{"compound": "As1 Cs1 H2 O4", "space_group": "#11", "system": "-0.5% uniaxial strain along [100]", "method": "MACE-MPA-0 (machine-learned potential)", "ΔE vs. the undeformed cell [meV/atom]": 0.079, "uniaxial stress (+ tensile, − compressive) [GPa]": -0.301}